Simulation summary

With r2SCAN, we obtain for NaCd₄As₃ [R3̄m] a rigidity modulus of 21 GPa and a Young's modulus (Y) of 54 GPa. With r2SCAN, we obtain for ZrCu2Al3 [P6/mmm] an E_f of -0.33 eV/atom. Calculations on La₂GeICl [R3m] with HSE06 yield a calculated smallest direct band-gap energy Eg,dir of 0.93 eV. Calculations on CsSmMnSe₃ [Cmcm] with PBE (remark: 4f levels left out) yield a calculated smallest direct band-gap energy Eg,dir of 1.46 eV. With HSE06, we obtain for BaLaSbO₄ [I4mm] a calculated electronic band gap of 2.44 eV. In the lab, AgF2 (Pbca) shows a formation enthalpy of -360 kJ/mol, or -1.244 eV/atom (298 K). Calculations on AgF2 [Pbca] with PBE yield an E_f of -1.14 eV/atom. Calculations on Li₂MnBeP₂ [P4/nmm] with HSE06 yield a calculated electronic band gap of 1.40 eV. With r2SCAN+U, we obtain for Ti₈O₁₁ [P1] a V/N of 11.1 Å³ per atom.